Calculations on MoTlCl6 (#225) with PBEsol+DMFT yield a maximum long-time d-shell magnetic moment in the paramagnetic phase of 0.921 μ_B and a max. d-shell μ_inst of 1.780 μ_B.
With PBEsol+DMFT, we obtain for MgMoMn2B4 (#47) a maximum long-time d-shell magnetic moment in the paramagnetic phase of 0.737 μ_B, a max. d-shell μ_inst of 2.039 μ_B and a quasiparticle mass enhancement factor m*/mb of 1.756.
Calculations on GdCr2Ge2 (I4/mmm) (on the lattice of NpCr2Ge2) with PBEsol+DMFT yield a maximum long-time d-shell magnetic moment in the paramagnetic phase of 1.833 μ_B, a max. d-shell μ_inst of 2.670 μ_B and a quasiparticle mass enhancement factor m*/mb of 3.598.
With PBEsol+DMFT, we obtain for FePbGe (#132) a maximum long-time d-shell magnetic moment in the paramagnetic phase of 1.880 μ_B and a max. d-shell μ_inst of 2.369 μ_B.
Calculations on Sr2Ni2As2N (#12) with PBEsol+DMFT yield a maximum long-time d-shell magnetic moment in the paramagnetic phase of 0.104 μ_B, a max. d-shell μ_inst of 1.083 μ_B and a quasiparticle mass enhancement factor m*/mb of 1.242.
With PBEsol+DMFT, we obtain for VMo2Se2Te4 (P3m1) a maximum long-time d-shell magnetic moment in the paramagnetic phase of 0.810 μ_B, a max. d-shell μ_inst of 1.959 μ_B and a quasiparticle mass enhancement factor m*/mb of 1.661.
With PBEsol+DMFT, we obtain for Ca3FeN3 (#63) a maximum long-time d-shell magnetic moment in the paramagnetic phase of 2.626 μ_B and a max. d-shell μ_inst of 2.891 μ_B.
With PBEsol+DMFT, we obtain for NbSi3C4 (R3m) a maximum long-time d-shell magnetic moment in the paramagnetic phase of 0.145 μ_B, a max. d-shell μ_inst of 1.631 μ_B and a quasiparticle mass enhancement factor m*/mb of 1.077.